r2SCAN gives MnPt3Sb8 (R-3) (remark: not the ground state) a D(E) averaged from about 0.4 eV below to about 0.4 eV above E$_{F}$ of 0.199 states/eV per atom, a near-E$_{F}$ spin polarization of 8.29 % and a largest atomic spin magnetic moment of 3.607 Bohr magnetons.
r2SCAN gives cadmium at the zinc position in Al2 Hf1 Zn1 (P4/mmm, tetragonal) (site fraction 1/8) a D(E) averaged from about 0.4 eV below to about 0.4 eV above E$_{F}$ of 0.241 states/eV per atom.
PBEsol predicts that Hg4 Pt4 Zr1 (I4/mmm, tetragonal) has a D(E) averaged from about 0.4 eV below to about 0.4 eV above E$_{F}$ of 0.652 states/eV per atom.
OFR2 gives Ir6 S1 Te3 (R3, rhombohedral) a D(E) averaged from about 0.4 eV below to about 0.4 eV above E$_{F}$ of 0.756 states/eV per atom.
HSE06 predicts that mercury at the gold position in Ag5 Au1 Y6 (P2/m, monoclinic) (site fraction 1/4) has a D(E) averaged from about 0.4 eV below to about 0.4 eV above E$_{F}$ of 0.539 states/eV per atom.
HSE06 gives tin at the gallium position in a sheet of Ga1 Ni3 Te2 (with 11.1% tin) a D(E) averaged from about 0.4 eV below to about 0.4 eV above E$_{F}$ of 0.419 states/eV per atom.
BEEF-vdW gives cobalt at the rhodium position in Nb1 Ni4 Rh1 (F-43m, cubic) (site fraction 1/4) a D(E) averaged from about 0.4 eV below to about 0.4 eV above E$_{F}$ of 1.189 states/eV per atom, a near-E$_{F}$ spin polarization of -21.85 %, a total magnetic moment per cell of 5.246 Bohr magnetons and a largest atomic spin magnetic moment of 1.651 Bohr magnetons.
r2SCAN+D3(BJ)-ATM predicts that a neutral vacancy on the copper sublattice in C2 Cu1 N1 Zr4 (R-3m, rhombohedral) (supercell size: 32 atoms) has a D(E) averaged from about 0.4 eV below to about 0.4 eV above E$_{F}$ of 0.488 states/eV per atom.
AM05 gives Cu1 Hf1 In1 O4 (Pmc2$_{1}$, orthorhombic) a D(E) averaged from about 0.4 eV below to about 0.4 eV above E$_{F}$ of 0.213 states/eV per atom.
OFR2 gives As1 Ba2 (I4/mmm, tetragonal) a D(E) averaged from about 0.4 eV below to about 0.4 eV above E$_{F}$ of 0.572 states/eV per atom.
HSEsol gives Sn substituting for Al (site 3 of 6) in RuCu3Al6 (P3m1) (1 in 24) a D(E) averaged from about 0.4 eV below to about 0.4 eV above E$_{F}$ of 0.168 states/eV per atom.
N12 predicts that Cu2 La2 O5 (Pbam, orthorhombic) has a D(E) averaged from about 0.4 eV below to about 0.4 eV above E$_{F}$ of 0.256 states/eV per atom.
r2SCAN-L gives NiV2S4 (P-1) a D(E) averaged from about 0.4 eV below to about 0.4 eV above E$_{F}$ of 0.721 states/eV per atom.
rVV10 predicts that TaPtS2Se2 (P3m1) has a D(E) averaged from about 0.4 eV below to about 0.4 eV above E$_{F}$ of 0.336 states/eV per atom.
vdW-DF predicts that P substituting for N (next to 6 V) in Ti2V2CN3 (R-3m) (1 in 12) has a D(E) averaged from about 0.4 eV below to about 0.4 eV above E$_{F}$ of 0.428 states/eV per atom, a near-E$_{F}$ spin polarization of 9.41 %, a total magnetic moment per cell of 2.51 Bohr magnetons and a largest atomic spin magnetic moment of 1.155 Bohr magnetons.
HSE06 predicts that Li1 W15 (R-3m, rhombohedral) (small pair separation) has a D(E) averaged from about 0.4 eV below to about 0.4 eV above E$_{F}$ of 0.376 states/eV per atom.